Simulation summary

formula & system & method & remark & result \\
\hline
(111) surface of silicon with one H atop every top-layer Si atom & etch step (*Si)SiH2(OH) + HF(g) → *SiH + SiH2F(OH)(g) (HF breaking the last Si-Si back bond), A = 1.15 nm² per surface cell & transition-state theory on rev-vdW-DF2//r2SCAN+rVV10 & r2SCAN+rVV10 missed its lab check on barriers & log10 of the rate of crossing the barrier in s⁻¹ (from the gas at 1 Torr, per free site, 25 °C) -15.2; log10 of the rate of crossing the barrier in s⁻¹ (from the gas at 1 Torr, per free site, 250 °C) -7.6; log10 of the rate of crossing the barrier in s⁻¹ (from the gas at 1 Torr, per free site, 600 °C) -3.5; log10 of the rate constant of crossing the barrier in s⁻¹ (from the adsorbed state, 25 °C) -11.4; log10 of the rate constant of crossing the barrier in s⁻¹ (from the adsorbed state, 250 °C) -1.4; log10 of the rate constant of crossing the barrier in s⁻¹ (from the adsorbed state, 600 °C) 3.9 \\
α-cristobalite SiO2(101) with 4.9 F per nm² & etch step (*O)2SiF2 + COF2(g) → (*O)SiF3 + *OCOF (COF2 breaking the Si-O back bond; once the site has reacted with 1 HF), 1.63 nm² cell & transition-state theory on HSE06-D3(BJ)//r2SCAN+rVV10 & r2SCAN+rVV10 missed its lab check on barriers & log10 of the rate of crossing the barrier in s⁻¹ (from the gas at 1 Torr, per free site, 25 °C) -32.4; log10 of the rate of crossing the barrier in s⁻¹ (from the gas at 1 Torr, per free site, 250 °C) -18.5; log10 of the rate of crossing the barrier in s⁻¹ (from the gas at 1 Torr, per free site, 600 °C) -10.8; log10 of the rate constant of crossing the barrier in s⁻¹ (from the adsorbed state, 25 °C) -24.6; log10 of the rate constant of crossing the barrier in s⁻¹ (from the adsorbed state, 250 °C) -9.6 \\
amorphous Si3N4 with 4.3 NH2 and 4.3 NH per nm² & etch step (*N)2SiF2 + HF(g) → (*N)SiF3 + *NH (HF breaking the Si-N back bond; once the site has reacted with 1 HF), at the Si that starts bonded to F at 1.59, F at 1.61, N at 1.73 and N at 1.75 Å, whose 1.73 Å bond breaks, 1.16 nm² cell & transition-state theory on HSE06-D3(BJ)//r2SCAN+rVV10 with a ωB97M-V cluster correction & r2SCAN+rVV10 missed its lab check on barriers; its edge-sharing tetrahedra may be unusually reactive; one patch of a glass that a learned potential made; one site of one small amorphous model; the surface is metastable, as it has a lower form & log10 of the rate of crossing the barrier in s⁻¹ (from the gas at 1 Torr, per free site, 25 °C) -13.2; log10 of the rate of crossing the barrier in s⁻¹ (from the gas at 1 Torr, per free site, 250 °C) -6.5; log10 of the rate of crossing the barrier in s⁻¹ (from the gas at 1 Torr, per free site, 600 °C) -2.9; log10 of the rate constant of crossing the barrier in s⁻¹ (from the adsorbed state, 25 °C) -9.0; log10 of the rate constant of crossing the barrier in s⁻¹ (from the adsorbed state, 250 °C) 0.1; log10 of the rate constant of crossing the barrier in s⁻¹ (from the adsorbed state, 600 °C) 5.0 \\
strained Si$_{0.5}$Ge$_{0.5}$(001)-(2×1):H, lattice-matched in plane to Si (−2.0%), with the reaction site excluded from the H coverage & reaction Si2H6(g) → SiH3* + SiH3* (dissociative adsorption) at the two atoms of one dimer (bare Ge and bare Ge), lateral cell area of 2.36 nm² & transition-state theory on RPBE//r2SCAN+rVV10 & r2SCAN+rVV10 missed its lab check on barriers; one random arrangement of the alloy & log10 of the rate of crossing the barrier in s⁻¹ (from the gas at 1 Torr, per free site, 400 °C) -6.4; log10 of the rate of crossing the barrier in s⁻¹ (from the gas at 1 Torr, per free site, 600 °C) -4.5; log10 of the rate of crossing the barrier in s⁻¹ (from the gas at 1 Torr, per free site, 800 °C) -3.3; log10 of the rate of crossing the barrier in s⁻¹ (from the gas at 1 Torr, per free site, 1000 °C) -2.5 \\
F-passivated Ge(111) & reaction H2(g) + F* → H* + HF(g) (exchange with a surface group; the two bonds swap partners) at a surface Ge atom, lateral cell area of 1.25 nm² & transition-state theory on RPBE//r2SCAN+rVV10 & not checked against measurements & log10 of the rate of crossing the barrier in s⁻¹ (from the gas at 1 Torr, per free site, 300 °C) -11.6; log10 of the rate of crossing the barrier in s⁻¹ (from the gas at 1 Torr, per free site, 400 °C) -9.2; log10 of the rate of crossing the barrier in s⁻¹ (from the gas at 1 Torr, per free site, 500 °C) -7.5 \\
zinc-blende ZnS(110), with one H2S for each top Zn, a third of them split into SH and H & reaction S-H* + MoO2Cl2 → S-MoO2Cl* + HCl (first ligand exchange), lateral cell area of 1.22 nm² & transition-state theory on ωB97M-V//r2SCAN+rVV10 & r2SCAN+rVV10 missed its lab check on barriers; the reference surface relaxed to a lower form & log10 of the rate of crossing the barrier in s⁻¹ (from the gas at 1 Torr, per free site, 100 °C) -0.1; log10 of the rate of crossing the barrier in s⁻¹ (from the gas at 1 Torr, per free site, 200 °C) 0.0; log10 of the rate of crossing the barrier in s⁻¹ (from the gas at 1 Torr, per free site, 300 °C) 0.1; log10 of the rate of crossing the barrier in s⁻¹ (from the gas at 1 Torr, per free site, 400 °C) 0.2; log10 of the rate constant of crossing the barrier in s⁻¹ (from the adsorbed state, 100 °C) 1.4; log10 of the rate constant of crossing the barrier in s⁻¹ (from the adsorbed state, 200 °C) 3.8 \\
otherwise clean GaAs(110) & reaction H2(g) + CH3* → H* + CH4(g) (exchange with a surface group; the molecule's H atom bonds to the surface group's C atom, and the rest of the molecule stays on the surface) at a surface Ga atom, a neighbouring As bears H, 1.35 nm² cell & transition-state theory on RPBE//r2SCAN+rVV10 & not checked against measurements & log10 of the rate of crossing the barrier in s⁻¹ (from the gas at 1 Torr, per free site, 400 °C) -8.3; log10 of the rate of crossing the barrier in s⁻¹ (from the gas at 1 Torr, per free site, 550 °C) -6.2; log10 of the rate of crossing the barrier in s⁻¹ (from the gas at 1 Torr, per free site, 700 °C) -4.7 \\
α-Al$_2$O$_3$(0001) slab with a fluorinated surface holding 15.3 F per nm² & ligand transfer F* + AlCl(CH3)2 → Cl* + AlF(CH3)2, which hands Cl to a top Al atom (originally bonded to 3 O and 3 F), A = 1.37 nm² per surface cell & transition-state theory on HSE06-D3(BJ)//r2SCAN+rVV10 & r2SCAN+rVV10 missed its lab check on barriers; a surface atom is also pulled from its site; the products lie above the transition state & log10 of the rate of crossing the barrier in s⁻¹ (from the gas at 1 Torr, per free site, 150 °C) -12.4; log10 of the rate of crossing the barrier in s⁻¹ (from the gas at 1 Torr, per free site, 250 °C) -9.9; log10 of the rate of crossing the barrier in s⁻¹ (from the gas at 1 Torr, per free site, 350 °C) -8.2; log10 of the rate constant of crossing the barrier in s⁻¹ (from the adsorbed state, 150 °C) -5.8; log10 of the rate constant of crossing the barrier in s⁻¹ (from the adsorbed state, 250 °C) -2.4; log10 of the rate constant of crossing the barrier in s⁻¹ (from the adsorbed state, 350 °C) 0.0 \\
pristine α-MoO$_3$(010) & ligand transfer O* + SO2Cl2 → O-SO2Cl* + Cl*, which hands Cl to a top Mo atom (originally bonded to 6 O), A = 1.29 nm² per surface cell & transition-state theory on ωB97M-V//r2SCAN+rVV10 & not checked against measurements; a lower path may exist; the slab may be too thin & log10 of the rate of crossing the barrier in s⁻¹ (from the gas at 1 Torr, per free site, 150 °C) -30.1; log10 of the rate of crossing the barrier in s⁻¹ (from the gas at 1 Torr, per free site, 250 °C) -24.2; log10 of the rate of crossing the barrier in s⁻¹ (from the gas at 1 Torr, per free site, 350 °C) -20.1; log10 of the rate constant of crossing the barrier in s⁻¹ (from the adsorbed state, 150 °C) -22.7; log10 of the rate constant of crossing the barrier in s⁻¹ (from the adsorbed state, 250 °C) -16.1; log10 of the rate constant of crossing the barrier in s⁻¹ (from the adsorbed state, 350 °C) -11.5 \\
clean (111) surface of palladium & etch step NF3(g) → F (on 3 Pd) + NF2 (on 1 Pd) (NF3 breaking its N-F bond), A = 1.05 nm² per surface cell & transition-state theory on r2SCAN+rVV10 & not checked against measurements; r2SCAN+rVV10's magnetism here may be an artefact & log10 of the rate of crossing the barrier in s⁻¹ (from the gas at 1 Torr, per free site, 250 °C) 4.4; log10 of the rate of crossing the barrier in s⁻¹ (from the gas at 1 Torr, per free site, 600 °C) 3.8; log10 of the rate constant of crossing the barrier in s⁻¹ (from the adsorbed state, 25 °C) 10.3; log10 of the rate constant of crossing the barrier in s⁻¹ (from the adsorbed state, 250 °C) 11.4; log10 of the rate constant of crossing the barrier in s⁻¹ (from the adsorbed state, 600 °C) 12.0 \\
stepped 4H-SiC(000-1) surface with bilayer steps, H-terminated except at the reaction site & reaction AlCl3(g) → AlCl2* + Cl* (dissociative adsorption; AlCl2 goes to the Si atom and Cl to the C atom) at an atom of a step's edge and a top atom bonded to it (bare Si and bare C), lateral cell area of 2.62 nm² & transition-state theory on HSE06-D3(BJ)//r2SCAN+rVV10 with a ωB97M-V cluster correction & r2SCAN+rVV10 missed its lab check on barriers & log10 of the rate of crossing the barrier in s⁻¹ (from the gas at 1 Torr, per free site, 1350 °C) 2.3; log10 of the rate of crossing the barrier in s⁻¹ (from the gas at 1 Torr, per free site, 1600 °C) 2.4; log10 of the rate constant of crossing the barrier in s⁻¹ (from the adsorbed state, 1100 °C) 1.4; log10 of the rate constant of crossing the barrier in s⁻¹ (from the adsorbed state, 1350 °C) 3.3; log10 of the rate constant of crossing the barrier in s⁻¹ (from the adsorbed state, 1600 °C) 4.8 \\
bare amorphous HfO$_2$ surface & etch step CH3Cl(g) → CH3 (on 1 O) + Cl (on 1 Hf) (CH3Cl breaking its C-Cl bond), A = 1.19 nm² per surface cell & transition-state theory on ωB97M-V//r2SCAN+rVV10 & not checked against measurements; one patch of a glass that a learned potential made & log10 of the rate of crossing the barrier in s⁻¹ (from the gas at 1 Torr, per free site, 250 °C) -3.3; log10 of the rate of crossing the barrier in s⁻¹ (from the gas at 1 Torr, per free site, 600 °C) -1.2; log10 of the rate constant of crossing the barrier in s⁻¹ (from the adsorbed state, 25 °C) -13.0; log10 of the rate constant of crossing the barrier in s⁻¹ (from the adsorbed state, 250 °C) -2.1; log10 of the rate constant of crossing the barrier in s⁻¹ (from the adsorbed state, 600 °C) 3.7 \\
MgF$_2$(110) surface & ligand transfer F* + SiCl2(CH3)2 → Cl* + SiFCl(CH3)2, which hands Cl to a top Mg atom (originally bonded to 5 F), A = 1.58 nm² per surface cell & transition-state theory on r2SCAN+rVV10 & this method missed its lab check on barriers & log10 of the rate of crossing the barrier in s⁻¹ (from the gas at 1 Torr, per free site, 150 °C) 1.1; log10 of the rate of crossing the barrier in s⁻¹ (from the gas at 1 Torr, per free site, 250 °C) 0.9; log10 of the rate of crossing the barrier in s⁻¹ (from the gas at 1 Torr, per free site, 350 °C) 0.8; log10 of the rate constant of crossing the barrier in s⁻¹ (from the adsorbed state, 150 °C) 1.1; log10 of the rate constant of crossing the barrier in s⁻¹ (from the adsorbed state, 250 °C) 3.2; log10 of the rate constant of crossing the barrier in s⁻¹ (from the adsorbed state, 350 °C) 4.6 \\
hydroxylated anatase TiO$_2$(001) surface with a terminal OH density of 4.7 nm⁻² & reaction (O)2TiCl2* + H2O → (O)2TiCl(OH)* + HCl (co-reactant's ligand exchange; following O-H* + TiCl4 → O-TiCl3* + HCl and then O-H* + O-TiCl3* → (O)2TiCl2* + HCl; the grafted Ti is bonded to two O of the surface), lateral cell area of 1.28 nm² & transition-state theory on ωB97M-V//r2SCAN+rVV10 & r2SCAN+rVV10 missed its lab check on barriers; the products lie above the transition state & log10 of the rate of crossing the barrier in s⁻¹ (from the gas at 1 Torr, per free site, 100 °C) 0.4; log10 of the rate of crossing the barrier in s⁻¹ (from the gas at 1 Torr, per free site, 200 °C) 0.5; log10 of the rate of crossing the barrier in s⁻¹ (from the gas at 1 Torr, per free site, 300 °C) 0.6; log10 of the rate of crossing the barrier in s⁻¹ (from the gas at 1 Torr, per free site, 400 °C) 0.7; log10 of the rate constant of crossing the barrier in s⁻¹ (from the adsorbed state, 100 °C) 4.2; log10 of the rate constant of crossing the barrier in s⁻¹ (from the adsorbed state, 200 °C) 6.0 \\
amorphous Ta$_2$O$_5$ with 4.7 OH groups per square nanometer & reaction O-Hf(NEtMe)3* + H2O → O-Hf(NEtMe)2(OH)* + HNEtMe (co-reactant's ligand exchange; following O-H* + Hf(NEtMe)4 → O-Hf(NEtMe)3* + HNEtMe; the grafted Hf is bonded to one O and one OH of the surface), lateral cell area of 1.27 nm² & transition-state theory on RPBE//r2SCAN+rVV10 & r2SCAN+rVV10 missed its lab check on barriers; a barrierless path may exist; a higher saddle may lie on the way; one patch of a glass that a learned potential made & log10 of the rate of crossing the barrier in s⁻¹ (from the gas at 1 Torr, per free site, 100 °C) -0.2; log10 of the rate of crossing the barrier in s⁻¹ (from the gas at 1 Torr, per free site, 200 °C) 0.1; log10 of the rate of crossing the barrier in s⁻¹ (from the gas at 1 Torr, per free site, 300 °C) 0.4; log10 of the rate of crossing the barrier in s⁻¹ (from the gas at 1 Torr, per free site, 400 °C) 0.6; log10 of the rate constant of crossing the barrier in s⁻¹ (from the adsorbed state, 100 °C) 5.6; log10 of the rate constant of crossing the barrier in s⁻¹ (from the adsorbed state, 200 °C) 7.0 \\